TiCoAs (Pnma), (010) surface, 7.3 Å film | DFT-HSE06 | WF 4.4 eV
LaScPd2 (P4/mmm), La_{Pd}^{0}, 32-atom supercell, referenced to the pure elements | optB88-vdW (remark: doubtful: it includes the strain energy of another functional's geometry) | defect formation energy 2.8 eV
MgGeP2 (I-42d) | DFT (LDA) | calculated largest gap near EF 1.319 eV | calculated energy of the lowest unoccupied state relative to the highest occupied state 1.319 eV; vs measured: MgGeP2 (sphalerite, F-43m): band gap = 2.0 eV
Nb3B2 (P4/mbm) | DFT-r2SCAN | electronic DOS in a window of about ±0.4 eV centered on the Fermi energy 0.295 states/eV per atom
CdZn4Se2Te3 (R3m), (11-20) surface, 8.4 Å film | DFT-r2SCAN | CBM depth below vacuum 3.5 eV
AgC4N3 (silver tricyanomethanide) (Ima2) | rVV10 | calculated Eg (direct) 3.344 eV
Pt3Al2(0001) (P6_3/mmc), 13.0 Å slab | MEAM (force field) | surface energy 1.4 J/m2
LiB6C (Amm2) | DFT-PBEsol | calculated largest gap near EF 1.317 eV | calculated energy of the lowest unoccupied state relative to the highest occupied state 1.317 eV